At the r2SCAN+U level, ZnCoSi2O6 (C2/c) shows an effective hole mass along the crystallographic c axis of 5.9 m0.

According to r2SCAN+rVV10, La8P3OS4 (R-3m) has a number of electrons in occupied 5d states per La atom of 1.9, an EF-referenced center of mass of the occupied La 5d partial DOS of -3.01 eV, a number of electrons in occupied 4f states per La atom of 0.2, an EF-referenced center of mass of the occupied La 4f partial DOS of -2.49 eV, a number of electrons in occupied 3p states per P atom of 3.7 and an EF-referenced center of mass of the occupied P 3p partial DOS of -2.66 eV.

At the r2SCAN level, Sc4Mg5Ag2 (P2/m) shows a L* of 82, a CIE a* of 0.00, a b* value of 5 and a chroma C* of 5.

At the r2SCAN+rVV10 shifted to the HSE06 gap level, KSrPuBr6 (P-31c) shows a refractive index perpendicular to the c axis at 589 nm of 1.69 and a refractive index for 589 nm light polarised parallel to the c-axis of 1.67.

According to r2SCAN+U, GaAlCr2O6 (R3) has an E_hull of 20 meV per atom and a theoretical density of 5.22 g/cm^3.

At the r2SCAN level, Pd6Pt5In (Cmmm) shows an average imaginary part of the interband relative permittivity (800–2500 nm) of 60.

According to r2SCAN+rVV10, Ba2OTe (P4/nmm) has a band-gap shift per unit pressure of -54.3 meV/GPa, a calculated derivative of the band gap with respect to ln V of 2.20 eV, a calculated direct band gap deformation potential ∂Eg,dir/∂ln V of 2.20 eV and a bulk modulus B of 40.4 GPa.

At the r2SCAN level, SrPtIn2 (Cmcm) shows an electric field gradient (EFG) Vzz at strontium nuclei of 6.96 ×10²¹ V/m², a quadrupole asymmetry parameter for strontium of 0.76, a magnitude of e²qQ/h at the Sr site of 51.3 MHz, a frequency of the uppermost Sr NQR line of 8.13 MHz, an electric field gradient (EFG) Vzz at indium nuclei of 9.11 ×10²¹ V/m² and a quadrupole asymmetry parameter for indium of 0.26.

At the r2SCAN level, Mg4InGa (C2/m) shows a magnitude of e²qQ/h at the Ga site of 15.2 MHz and a frequency of the uppermost Ga NQR line of 8.68 MHz.

According to r2SCAN, Na6Cl5F (C2/m) has an avg. Bader vol. (Na) of 9.0 Å³, an avg. Bader vol. (Cl) of 33.8 Å³ and an avg. Bader vol. (F) of 21.7 Å³.

At the r2SCAN level, Ir4Zn2InSn (P4/mmm) shows a small-sphere absorption in water over the 400–700 nm range of 16 μm²/μm³ and a small-sphere absorption in water over the 700–1350 nm range of 6.1 μm²/μm³.

According to r2SCAN+rVV10, C10H13Cl3N4Ni (Cc) has an average volume per atom of 10.8 Å³/atom.

According to r2SCAN, La2Co2In2C (C2/m) has a largest sphere-integrated spin magnetisation of 0.58 μB.

According to r2SCAN, Tl-1212 TlSr2YCu2O7 has an electron density-of-states effective mass of 3.0 m0, a 300 K effective density of conduction-band states NC of 1.3e+20 cm⁻³, an energy offset of the next same-spin conduction band of 0.00 eV, a mh of 0.56 m0, a mh* (DOS) of 3.1 m0 and an effective density of states at the valence band edge at 300 K of 1.4e+20 cm⁻³.

At the r2SCAN+rVV10 level, C6H6KNaO7 (P-1) shows a number of electrons in occupied 3p states per K atom of 6.0, an occupied K 3p band centre relative to the VBM of -11.14 eV, a number of electrons in occupied 1s states per H atom of 0.6, an occupied H 1s band centre relative to the VBM of -5.23 eV, a number of electrons in occupied 2p states per C atom of 2.3 and an occupied C 2p band centre relative to the VBM of -5.12 eV.

At the r2SCAN level, Ta4Ni2N (Fd-3m) shows an average volume per atom of 13.7 Å³/atom.

According to r2SCAN+rVV10, Ba2YScS5 (Cmc21) has an average net Bader charge per Ba atom of 1.48 e, an average net Bader charge per Y atom of 2.02 e, an average net Bader charge per Sc atom of 1.85 e and an average net Bader charge per S atom of -1.36 e.

At the r2SCAN level, Nb2CuP (P21/m) shows an average volume per atom of 14.7 Å³/atom.

According to r2SCAN, Sc5Al (P4/mmm) has an Im ε_inter at ħω = 0.5 eV of 66, an Im ε_inter at ħω = 0.75 eV of 49, an Im ε_inter at ħω = 1 eV of 31, an Im ε_inter at ħω = 1.25 eV of 25, an Im ε_inter at ħω = 1.5 eV of 19 and an Im ε_inter at ħω = 2 eV of 14.

According to r2SCAN, Ag5Sb (P-62m) has a L* of 86, a CIE a* of -4, a b* value of 2 and a chroma C* of 5.

At the r2SCAN level, Ni3Cu (P-6m2) shows a stiffness coefficient c11 of 329 GPa, a stiffness coefficient c12 of 158 GPa, a stiffness coefficient c13 of 112 GPa, a stiffness coefficient c33 of 354 GPa and a stiffness coefficient c44 of 58.9 GPa.

According to r2SCAN, YMgPt4Ga2 (R-3m) has a stiffness coefficient c11 of 234 GPa, a stiffness coefficient c12 of 138 GPa, a stiffness coefficient c13 of 103 GPa, a stiffness coefficient c33 of 148 GPa, a stiffness coefficient c44 of 47.3 GPa and a stiffness coefficient c14 of -15.9 GPa.

According to r2SCAN, TaMo3 (P21/m) has a distance between nearest molybdenum atoms of 2.71 Å and a first-neighbor distance r(Ta–Mo) of 2.75 Å.

According to r2SCAN, Ag3Sb (Pmmn) has a maximum ρλ over the transport axes of 37.2 ×10⁻¹⁶ Ω m².

At the r2SCAN+rVV10 level, TeAt3 (C2/m) shows an electric field gradient (EFG) Vzz at tellurium nuclei of -29.5 ×10²¹ V/m² and a quadrupole asymmetry parameter for tellurium of 0.62.

At the r2SCAN level, TbMo2SbO9 (C2/c) (remark: 4f levels left out) shows an E_hull of 0.0 meV per atom, a theoretical density of 5.02 g/cm^3 and a formation energy per atom including spin-orbit coupling of -2.390 eV per atom.

At the r2SCAN level, KTlReF6 (P-31c) shows a Curie-Weiss temperature θCW of -0.71 K.

At the r2SCAN level, LaZn2PN4 (I-42m) shows a number of electrons in occupied 5d states per La atom of 1.6, an occupied La 5d band centre relative to the VBM of -3.58 eV, a number of electrons in occupied 4f states per La atom of 0.2, an occupied La 4f band centre relative to the VBM of -2.22 eV, a number of electrons in occupied 3d states per Zn atom of 9.9 and an occupied Zn 3d band centre relative to the VBM of -6.35 eV.

According to r2SCAN, RuGe2 (C2/m) has a density of states at the Fermi level of 0.16 per eV per atom.

According to r2SCAN+rVV10, La2Y2S3 (C2/m) has a density of states at the Fermi level of 0.54 per eV per atom.

At the r2SCAN level, AgRuO3 (R-3c) shows an E_form of -0.80 eV per atom.

At the r2SCAN level, VRh2Pt6 (C2/m) shows a logarithmic volume derivative of the magnetic moment of 10.8 and a bulk modulus B of 251 GPa.